phonons at Γ and the response to a field (r2SCAN+rVV10) gives Cd2ZnTe2Se (space group Cmc2_1, #36) a zero-frequency dielectric constant ε(0) given to AMSET of 10.2 and an effective polar-mode energy Epo of 23 meV.